First-principles data

HSE06 with spin-orbit coupling gives BeAl$_{2}$C$_{2}$ (I-42d) a HSE06 direct–fundamental gap difference including SOC of 0.00 eV and a decrease in the HSE06 bandgap on including SOC of 0.00 eV.
DFT-HSE06 predicts that SnTeO4F2 (Pbcn) has a calculated minimum direct band gap of 3.45 eV and a calculated E$_{g}$^SOC of 3.45 eV.
r2SCAN+U gives AuMn₂LaTe₂O₁₂ (P1̄, no. 2) a G-modulus of 31 GPa and an elastic modulus (E) of 81 GPa.
r2SCAN+D4 predicts that Hf$_{8}$Te$_{7}$ (I4mm) (remark: the magnetic order is undecided) has a maximum magnetic moment on an individual atom of 0.08 Bohr magnetons, a J$_{s}$ of 0.02 T, an abs((N_↑ − N_↓)/(N_↑ + N_↓)) at E$_{F}$ of 11 % and an energy change from FM to the most stable non-FM ordering of 0.0 meV per magnetic atom.